Simulation summary

Formula	Space group	Theory	Distance to the next valence band [eV]
AgTiO(PO4)	C2/c, no. 15	DFT (r2SCAN)	0.09